DFT results

crystal & theory & remark & result \\
\hline
lanthanum bismuthide (100) [Fm-3m]/nickel subsulfide (10-11) [R32] stack & r2SCAN+rVV10 & - & work of separation 1.12 J/m²; shortest distance across 2.71 Å; contact potential -0.957 eV \\
Pm-3m RuAl(100) on C2/m Y2Si2O7(110), fit 2 & r2SCAN+rVV10 & this method failed a lab check: work of separation & work of separation 1.55 J/m² \\